Q: What does rev-vdW-DF2 give for CCHCHC(C)CCHO adsorbed on Ru(0001)?
A: The nearest surface Ru distance from adsorbate C is 1.96 Å, the nearest surface Ru distance from adsorbate O is 2.11 Å, the max. C-C bond length (adsorbate) is 1.48 Å and the intra-adsorbate C–O bond length is 1.28 Å.